Calculated properties

Compound  Symmetry  System  Theory  Remark  Shortest Al-Sb bond (at the Al core) [Å]  Longest Al-Sb bond (at the Al core) [Å]  Al-Al bond length (at the Al core) [Å]
AlSb  F-43m  Lomer dislocation, Burgers vector 1/2⟨110⟩, line along ⟨110⟩, glide plane (001), core structure: 5/7 ring, dipole array with cores 22 Å apart  r2SCAN meta-GGA  not checked against measurements; the crystal between the cell's cores is strongly sheared  2.59  2.91  2.57